With r2SCAN meta-GGA, we obtain for Cd on Al's site in IrAl in Pm-3m a partial charge on cadmium from Bader analysis of 0.52 e, a Cd magnetic moment of 0 μ_B, a defect relaxation volume of 6.2 Å^3, a d_min(Cd-Ir) of 2.68 Å and a d_min(Cd-Al) of 2.99 Å.

With r2SCAN meta-GGA, we obtain for a single additional Cd atom in TaN (tantalum nitride) in P-6m2, No. 187 (having taken the site of one Ta, which it pushed off) (remark: a structure wasn't relaxed in its final electronic state) a partial charge on cadmium from Bader analysis of 0.30 e, a Cd magnetic moment of 0 μ_B, a defect relaxation volume of 30.1 Å^3, a d_min(Cd-N) of 2.14 Å and a d_min(Cd-Ta) of 2.27 Å.

Calculations on P on the Te site in zinc-blende cadmium telluride in F-43m, No. 216 (charge -1) with r2SCAN meta-GGA yield a mean Bader charge per atom for 4 Cd atoms lying 2.5 Å from the defect center of 0.60 e and a mean Bader charge per atom for 12 Te atoms lying 4.6 Å from the defect center of -0.60 e.

With r2SCAN meta-GGA, we obtain for Cd_i migration in V2N (divanadium nitride) in P-31m, No. 162 a Bader atomic charge of cadmium in the transition-state configuration of -0.14 e, a magnetic moment of Cd at the transition state of 0 μ_B, a saddle-point relaxation volume of 18.3 Å^3, a closest Cd-V contact in the saddle-point configuration of 2.27 Å and a closest Cd-N contact in the saddle-point configuration of 2.53 Å.

Calculations on Cd diffusing by the vacancy mechanism in NbN (niobium nitride) in P-6m2, No. 187 (on N's site, paired with a vacancy of N) with r2SCAN meta-GGA (remark: a structure wasn't relaxed in its final electronic state) yield a Bader charge on Cd in the most stable configuration of -0.70 e, a m_Cd, lowest-energy state of 0 μ_B, a defect-induced volume change upon relaxation, lowest-energy state of 18.0 Å^3, a d_min(Cd-Nb) in the lowest-energy configuration of 2.40 Å and a d_min(Cd-N) in the lowest-energy configuration of 2.92 Å.

Calculations on Cd on the Zr site in ZrC (zirconium carbide) in Fm-3m, No. 225 with r2SCAN meta-GGA yield a partial charge on cadmium from Bader analysis of 0.83 e, a Cd magnetic moment of 0 μ_B, a defect relaxation volume of 2.8 Å^3 and a d_min(Cd-C) of 2.47 Å.

With r2SCAN meta-GGA, we obtain for one extra Cd atom in porous carbon-doped silicon oxide (SiCOH) with two methyl groups for each three Si (charge 0, mean over cells' lowest sites) (remark: the glass is a bond-switching model) a Bader partial charge of cadmium of 0.07 e and a net magnetic moment (spin) of 0.0 μ_B.

Calculations on one Cd atom on a substrate-free 1T-TiS2 single layer with an isolated S vacancy in the upper atomic plane of S (where it lands from below) with r²SCAN+rVV10 yield a Bader partial charge of cadmium of 0.65 e, a Cd magnetic moment (Hirshfeld) of 0.68 μ_B, a net magnetic moment (spin) of 4 μ_B and a shortest Cd–S interatomic distance of 2.70 Å.